crystal & symmetry & theory & shear modulus G [GPa] & Young's modulus of elasticity [GPa] \\
\hline
Rh$_{2}$Pd$_{2}$Be$_{3}$ & I4mm & DFT-LDA & 105 & 273 \\
TiW$_{7}$ & P4/mmm & DFT (r2SCAN) & 134 & 348 \\
PtSbI & P$\bar{1}$ & r²SCAN+rVV10 & 20 & 50 \\
Mg$_{4}$ZnO$_{5}$ & C2/m & r²SCAN+rVV10 & 122 & 297 \\
Sc$_{5}$BiSb$_{4}$ & P6$_{3}$/mmc & r²SCAN+rVV10 & 43 & 108 \\
CsPd$_{2}$AlGe & P4/nmm & r²SCAN+rVV10 & 13 & 34 \\
Ba$_{2}$LaCu$_{4}$Au & R$\bar{3}$m & DFT (r2SCAN) & 15 & 39 \\
V$_{14}$N$_{15}$ & P$\bar{6}$m2 & DFT (PBEsol) & 269 & 645 \\
SrYSc$_{2}$Si$_{2}$S$_{2}$ & Pmmn & DFT (r2SCAN) & 56 & 138 \\
Sc$_{3}$Hf$_{2}$TiC$_{4}$ & C2/m & DFT (r2SCAN) & 83 & 204 \\
CuMnO$_{3}$ & P$\bar{1}$ & r²SCAN+U & 79 & 205 \\
Ca$_{2}$CdO$_{3}$ & P$\bar{3}$m1 & r²SCAN+rVV10 & 68 & 174 \\